At the r²SCAN+rVV10 level, tetragonal Sc2HfInC [P4/mmm, no. 123] (+1% [110] uniaxial strain) shows a density of states within about 0.2 eV of the Fermi level of 0.393 states/eV per atom. According to SG4, CuPd2In3 [P4/mmm] has a density of states within about 0.2 eV of the Fermi level of 0.325 states/eV per atom. According to HISS, tetragonal TaCoGe [P4/nmm, no. 129] (+0.75% [001] uniaxial strain) has a density of states within about 0.2 eV of the Fermi level of 0.254 states/eV per atom, an energy relative to the unstrained cell of 0.884 meV/atom and a uniaxial stress, positive in tension of 2.673 GPa. At the PBEsol level, tetragonal RuPd [P4/nmm, no. 129] shows a density of states within about 0.2 eV of the Fermi level of 1.014 states/eV per atom, a mean Fermi velocity of 4.633 10⁵ m/s, a Drude plasma energy (mean over directions) of 7.203 eV, a Drude plasma energy (in the basal plane) of 7.998 eV, a Drude plasma energy (along c) of 5.263 eV and a resistivity times mean free path, ρλ (mean over directions) of 5.238 10⁻¹⁶ Ω m². At the SCAN level, tetragonal HfAg5 [P4/mmm, no. 123] shows a density of states within about 0.2 eV of the Fermi level of 0.502 states/eV per atom. According to HSE06, hexagonal Ti4C2SiSn [P-6m2, no. 187] has a density of states within about 0.2 eV of the Fermi level of 0.312 states/eV per atom. According to LAK, LaPdSi [P-6m2] (-2.4% uniaxial strain along [1-100]) has a density of states within about 0.2 eV of the Fermi level of 0.615 states/eV per atom, a mean Fermi velocity of 4.609 10⁵ m/s, an energy relative to the unstrained cell of 3.369 meV/atom and a uniaxial stress, positive in tension of -1.946 GPa. At the PBEsol level, hexagonal Hf4AlC2Te [P-6m2, no. 187] shows a density of states within about 0.2 eV of the Fermi level of 0.203 states/eV per atom. According to WC, orthorhombic Ag3Al [Pmm2, no. 25] (lattice parameters set to Ag3In values) (remark: doubtful: the k-mesh, or the interpolation on it, may be too coarse) has a density of states within about 0.2 eV of the Fermi level of 0.316 states/eV per atom. According to PBEsol, YPd2Ge2 [I4/mmm] (+0.5% uniaxial strain along [100]) has a density of states within about 0.2 eV of the Fermi level of 0.517 states/eV per atom, an energy relative to the unstrained cell of 0.118 meV/atom and a uniaxial stress, positive in tension of 0.477 GPa. At the SCAN level, hexagonal CaLu3 [P-6m2, no. 187] shows a density of states within about 0.2 eV of the Fermi level of 1.457 states/eV per atom and a mean Fermi velocity of 1.401 10⁵ m/s. At the r²SCAN+rVV10 level, cubic Hf2FeCu [Fm-3m, no. 225] shows a density of states within about 0.2 eV of the Fermi level of 0.654 states/eV per atom, a mean Fermi velocity of 3.916 10⁵ m/s, a spin polarisation near the Fermi level of -3.14 % and a largest spin moment on one atom of 1.482 μB. At the WC level, orthorhombic Pd3Cu2Ge [Cmmm, no. 65] (-3% [010] uniaxial strain) shows a density of states within about 0.2 eV of the Fermi level of 0.261 states/eV per atom. At the WC level, tetragonal MnIn2 [P4/mmm, no. 123] shows a density of states within about 0.2 eV of the Fermi level of 0.792 states/eV per atom, a mean Fermi velocity of 3.881 10⁵ m/s, a spin polarisation near the Fermi level of -23.96 % and a largest spin moment on one atom of 2.947 μB. According to HSE06, YAu2Al [Fm-3m] (on the lattice of YAu2In) has a density of states within about 0.2 eV of the Fermi level of 0.369 states/eV per atom and a mean Fermi velocity of 9.117 10⁵ m/s. According to HSE06, tetragonal YAg2Zn2 [I4/mmm, no. 139] has a density of states within about 0.2 eV of the Fermi level of 0.448 states/eV per atom. At the PBEsol level, HfCo2Au [P4/mmm] shows a density of states within about 0.2 eV of the Fermi level of 0.565 states/eV per atom, a mean Fermi velocity of 2.530 10⁵ m/s, a spin polarisation near the Fermi level of -82.80 %, a shear modulus (Hill average) of 112.0 GPa, a Young's modulus (Hill average) of 284.9 GPa and an elastic constant C11 of 336.7 GPa. At the HSE06 level, Nb2TiAu2 [I4/mmm] (on the lattice of Nb2VAu2) shows a density of states within about 0.2 eV of the Fermi level of 0.714 states/eV per atom. At the SCAN level, NiSi [C2/m] shows a density of states within about 0.2 eV of the Fermi level of 0.380 states/eV per atom and a mean Fermi velocity of 8.130 10⁵ m/s. According to LDA, HfV3 [Fm-3m] has a density of states within about 0.2 eV of the Fermi level of 1.837 states/eV per atom and a mean Fermi velocity of 3.369 10⁵ m/s. According to LDA (VWN), orthorhombic Zr3Ga [Pmmn, no. 59] (lattice parameters set to Ti3Ga values) has a density of states within about 0.2 eV of the Fermi level of 0.961 states/eV per atom. At the optB86b-vdW level, tetragonal PbSiGe6 [I-4, no. 82] (biaxially strained by +2% in the (001) plane) shows a density of states within about 0.2 eV of the Fermi level of 0.061 states/eV per atom, an energy relative to the unstrained cell of 5.689 meV/atom and a mean in-plane stress, positive in tension of 1.730 GPa. According to HISS, trigonal CuAsS [P-3m1, no. 164] has a density of states within about 0.2 eV of the Fermi level of 0.185 states/eV per atom. At the PBEsol level, rhombohedral Ca2RhPt3 [R-3m, no. 166] shows a density of states within about 0.2 eV of the Fermi level of 0.409 states/eV per atom.